First-principles data

NiUSb$_{2}$ (P4/nmm), (100) face, t$_{film}$ = 8.6 Å | MACE-MPA-0 (machine-learned potential) | surface energy: 0.93 J/m²
ordered Zr$_{0.5}$Ti$_{0.5}$PtSi (R3m), (11$\bar{2}$0) face, t$_{film}$ = 4.2 Å | PET-MAD-S 1.6 (machine-learned potential) | surface energy: 2.01 J/m²
SnTe2 (P-3m1), (11-20) surface, 10.7 Å film | PET-OMat-S (machine-learned potential) | surface energy: 0.24 J/m²
ThCr2Si2-type Rh$_{2}$SrAs$_{2}$, (101) face, t$_{film}$ = 15.2 Å | r2SCAN+SOC (remark: doubtful: it includes the strain energy of another functional's geometry) | surface energy: 0.86 J/m²
ordered AlP$_{0.4}$Sb$_{0.6}$ (Imm2), (100) face, t$_{film}$ = 8.3 Å | MACE-MPA-0 (machine-learned potential) | surface energy: 0.54 J/m²
Ni$_{2}$CoVSi$_{5}$ (Imm2), (100) face, t$_{film}$ = 7.6 Å | vdW-DF3-opt2 (remark: doubtful: it includes the strain energy of another functional's geometry) | surface energy: 1.84 J/m²
copper indium disulfide (Pnma), (100) face, t$_{film}$ = 12.8 Å | r2SCAN+D3(BJ) (remark: doubtful: it includes the strain energy of another functional's geometry) | surface energy: 0.58 J/m²
Al$_{2}$In$_{3}$N$_{4}$As (R3m), (11$\bar{2}$0) face, t$_{film}$ = 7.0 Å | SCAN+rVV10 (remark: doubtful: it includes the strain energy of another functional's geometry) | surface energy: 1.10 J/m²
Ag2AlTe3 (Cc), (010) surface, 6.6 Å film | LDA (remark: doubtful: it includes the strain energy of another functional's geometry) | surface energy: 0.46 J/m²
GaPtCoTi (I$\bar{4}$m2), (100) face, t$_{film}$ = 7.7 Å | r²SCAN | surface energy: 2.30 J/m²
GaAu$_{5}$Ba$_{2}$ (I4mm), (100) face, t$_{film}$ = 16.3 Å | r2SCAN+SOC (remark: doubtful: it includes the strain energy of another functional's geometry) | surface energy: 0.66 J/m²
Cu$_{7}$Pd$_{2}$ (P$\bar{3}$1m), (11$\bar{2}$0) face, t$_{film}$ = 6.8 Å | MACE-MPA-0 (machine-learned potential) | surface energy: 1.44 J/m²